DFT results

| Formula | Case | Method | Remark | Thermodynamic threshold energy at 0 K [eV] |
|---|---|---|---|---|
| dissociative electron attachment to gas-phase SiH3(NCO) forming NCO⁻ and SiH3 | - | PBE0-D3(BJ)//ωB97X-D3(BJ) | not checked against measurements | 1.44 |
| gas-phase dissociative ionization e⁻ + MoCl3(NEtMe) → MoCl3 + NEtMe⁺ (rearranged) + 2 e⁻ | - | PBE0-D3(BJ)//ωB97X-D3(BJ) | not checked against measurements | 8.11 |
| the gas-phase ion-pair formation e⁻ + InH2(NH2) → InH(NH2)⁺ + H⁻ + e⁻ | - | PBE0-D3(BJ)//ωB97X-D3(BJ) | not checked against measurements; a structure keeps a stray imaginary mode | 8.98 |
| electron-induced dipolar dissociation of gaseous IrCl2Br2 into Cl⁻ and IrClBr2⁺ | - | ωB97M-V//ωB97X-D3(BJ) | not checked against measurements; a ground state's spin is unsure | 8.02 |
| the gas-phase dissociative ionization e⁻ + HfCpMe2 → HfCpMe⁺ + CH3 + 2 e⁻ | - | ωB97M-V//ωB97X-D3(BJ) | not checked against measurements | 9.19 |
| gas-phase dissociative ionization e⁻ + InMe2(OAc) → InMe(OAc)⁺ + CH3 + 2 e⁻ | - | ωB97M-V//ωB97X-D3(BJ) | not checked against measurements | 9.28 |
| DEA reaction of an isolated Ir(N2) molecule yielding Ir⁻ and neutral N2 | - | r²SCAN-D4//ωB97X-D3(BJ) | not checked against measurements | -0.27 |
| the gas-phase dissociative ionization e⁻ + Ge(O)Me → GeMe⁺ + O + 2 e⁻ | - | r²SCAN-D4//ωB97X-D3(BJ) | not checked against measurements | 12.00 |
| gas-phase DI process e⁻ + Zn(SH)2 → 2e⁻ + Zn(SH)⁺ + SH | - | PBE0-D3(BJ)//ωB97X-D3(BJ) | not checked against measurements | 11.71 |
| dissociative electron attachment to gas-phase SnF4(C2H4) producing SnF4⁻ and C2H4 | - | r²SCAN-D4//ωB97X-D3(BJ) | not checked against measurements | -2.13 |
| the gas-phase dissociative electron attachment e⁻ + ZrCl3(NEt2) → ZrCl2(NEt2) + Cl⁻ | - | PBE0-D3(BJ)//ωB97X-D3(BJ) | not checked against measurements | 1.47 |
| gas-phase dissociative electron attachment e⁻ + OMCTS → C8H23O4Si4⁻ (SMILES [CH2][Si]1(C)O[Si](C)(C)O[Si](C)(C)O[Si](C)(C)O1) + H | parent molecule: octamethylcyclotetrasiloxane | PBE0-D3(BJ)//ωB97X-D3(BJ) | not checked against measurements | 2.93 |
| gas-phase ion-pair formation e⁻ + Nb(OMe)3 → Nb(OMe)2⁺ + OCH3⁻ + e⁻ | - | ωB97M-V//ωB97X-D3(BJ) | not checked against measurements | 9.28 |
| the gas-phase dissociative ionization e⁻ + LaBr2(NH2) → LaBr(NH2)⁺ + Br + 2 e⁻ | - | CCSD(T)//ωB97X-D3(BJ) | not checked against measurements | 10.12 |
| gas-phase dissociative ionization e⁻ + (SiMe2O)3 → C6H17O3Si3 (SMILES [CH2][Si]1(C)O[Si](C)(C)O[Si](C)(C)O1) + H⁺ + 2 e⁻ | parent molecule: hexamethylcyclotrisiloxane | ωB97M-V//ωB97X-D3(BJ) | not checked against measurements | 17.80 |
| electron-induced cleavage of a free BCl(OH) molecule into neutral BCl, the OH⁺ fragment ion and 2 outgoing electrons | - | ωB97M-V//ωB97X-D3(BJ) | not checked against measurements | 17.50 |
| gas-phase EI fragmentation OsO2 + e⁻ → [OsO]⁺ + O + 2e⁻ | - | PBE0-D3(BJ)//ωB97X-D3(BJ) | not checked against measurements; a ground state's spin is unsure | 15.11 |
| gas-phase dissociative electron attachment e⁻ + In(OiPr)3 → In(OiPr)2 + OiPr⁻ | - | B2GP-PLYP-D3(BJ)//ωB97X-D3(BJ) | not checked against measurements | 1.39 |
| gas-phase dissociative electron attachment e⁻ + Ti(OMe) → Ti⁻ + OCH3 | - | ωB97M-V//ωB97X-D3(BJ) | not checked against measurements; a ground state's spin is unsure | 3.74 |
| gas-phase dissociative ionization e⁻ + MoCl4(OEt) → MoCl3(OEt) + Cl⁺ + 2 e⁻ | - | ωB97M-V//ωB97X-D3(BJ) | not checked against measurements | 15.26 |
| the gas-phase ion-pair formation e⁻ + SnCl2Br2 → SnClBr2⁺ + Cl⁻ + e⁻ | - | B2GP-PLYP-D3(BJ)//ωB97X-D3(BJ) | not checked against measurements | 8.29 |
| dissociative ionization of gaseous Co(O)H2 into Co(O)H + H⁺ + 2 e⁻ by electron impact | - | B2GP-PLYP-D3(BJ)//ωB97X-D3(BJ) | not checked against measurements; the double hybrid and the other functionals disagree; spin-contaminated; a species has a lower, rearranged form; the neutral has a lower form | 13.71 |
| electron-induced cleavage of a free LaO(OH) molecule into neutral LaO, the OH⁺ fragment ion and 2 outgoing electrons | - | CCSD(T)//ωB97X-D3(BJ) | not checked against measurements | 17.57 |
| gas-phase dissociative electron attachment e⁻ + SiMe3(O2CH) → SiMe2(O2CH) + CH3⁻ | - | PBE0-D3(BJ)//ωB97X-D3(BJ) | not checked against measurements | 3.90 |